First-principles data

At the r2SCAN+rVV10//rev-vdW-DF2 level, the reaction BH3* → BH2* + H* on Mo(321) precovered with 3.0 (CH3)3CN per nm² (1.67 nm² cell) (remark: not checked against measurements; the layer rearranges into a lower form than its reference; the layer has a lower arrangement that the search missed; the search may have missed a lower arrangement of the layer) shows a reaction energy (each species adsorbed separately) of -0.77 eV. At the optB88-vdW//rev-vdW-DF2 level, the reaction CH2NH2* → CH2NH* + H* on Si/Ti-terminated Ti5Si3(0001) (remark: not checked against measurements; the program warned about an electronic state) shows a reaction energy (each species adsorbed separately) of -0.92 eV.